hexagonal TaRuGa (P-62m, hexagonal) was studied in r2SCAN, where its resistivity–mean free path product along the worst axis equals 52.8 ×10⁻¹⁶ Ω m².

Within r2SCAN, orthorhombic Ni4PtGa3 (Pmma, orthorhombic) is found to have a resistivity–mean free path product along the worst axis of 15.1 ×10⁻¹⁶ Ω m².

tetragonal Sr2Pt3Zn4Al (P-4m2, tetragonal) was studied in r2SCAN, where its resistivity–mean free path product along the worst axis equals 33.5 ×10⁻¹⁶ Ω m².

tetragonal Ba3Lu2O7 (I4/mmm, tetragonal) was studied in r2SCAN, where its resistivity–mean free path product along the worst axis equals 278 ×10⁻¹⁶ Ω m² and its transport spin polarisation equals -99 %.

Within r2SCAN, FeCuZn (I4mm) is found to have a resistivity–mean free path product along the worst axis of 9.66 ×10⁻¹⁶ Ω m² and a transport spin polarisation of 57 %.

Within r²SCAN+rVV10, rhombohedral AuSn3Te4 (R3m, rhombohedral) is found to have a resistivity–mean free path product along the worst axis of 65.8 ×10⁻¹⁶ Ω m².

Within r2SCAN, orthorhombic Sr2CoRh2 (Immm, orthorhombic) is found to have a resistivity–mean free path product along the worst axis of 57.4 ×10⁻¹⁶ Ω m².

SrCuS2 (P4/nmm) was studied in r2SCAN, where its resistivity–mean free path product along the worst axis equals 150 ×10⁻¹⁶ Ω m².